| compound | case | method | remark | integrated absorption intensity A gained per cell, as for one IR line of equal height [km/mol] |
|---|---|---|---|---|
| low-cristobalite SiO$_2$(101) (single-silanol coverage: 4.9 nm⁻²) | gain peak (mostly the antisymmetric N-C stretch of CH3 bonded to N; the higher in wavenumber of 2 such) in the infrared difference spectrum (after less before, reacting groups only, field normal to the surface, 20 cm-1 line width) of the step O-H* + HfCp(NMe2)3 → O-Hf(NMe2)3* + CpH, 1.6 nm² cell | r²SCAN+rVV10 | not checked against measurements; the product may have lower forms | 27 |
| hydroxylated α-Al2O3(0001), with 15.3 bridging OH per nm² | gain peak (mostly the antisymmetric deformation of CH3 bonded to O) in the infrared difference spectrum (after less before, reacting groups only, field normal to the surface, 20 cm-1 line width) of the step O-H* + SiPh(OMe)3 → O-SiPh(OMe)2* + MeOH, 1.4 nm² cell | r²SCAN+rVV10 | not checked against measurements; the product may have lower forms | 3.5 |
| H/Si(110) (H-capped everywhere but the reacting site) | gain peak (mostly the Si-H stretch of SiH bonded to three Si; the lower in wavenumber of 2 such) in the infrared difference spectrum (after less before, reacting groups only, field normal to the surface, 20 cm-1 line width) of the step SiCl4(g) → SiCl3* + Cl* (at two bonded surface atoms (bare Si and bare Si)), 1.3 nm² cell | r²SCAN+rVV10 | not checked against measurements; the product may have lower forms | 11 |
| Ru(0001) with no preadsorbed species | gain peak (mostly the N-H stretch of NH bonded to three Ru) in the infrared difference spectrum (after less before, reacting groups only, field normal to the surface, 20 cm-1 line width) of the step NH2* → NH* + H* (earlier: NH2 is adsorbed alone), 1.0 nm² cell | r²SCAN+rVV10 | not checked against measurements; the product may have lower forms | 24 |
| Si$_{0.5}$Ge$_{0.5}$(100) dimer row with OH on Si and H on Ge in every dimer, alternating side to side | gain peak (mostly the antisymmetric deformation of CH3 bonded to Si) in the infrared difference spectrum (after less before, reacting groups only, field normal to the surface, 20 cm-1 line width) of the step O-H* + SiMe3(NMe2) → O-SiMe3* + HNMe2, 1.2 nm² cell | r²SCAN+rVV10 | not checked against measurements; one random arrangement of the alloy; the product may have lower forms | 8.9 |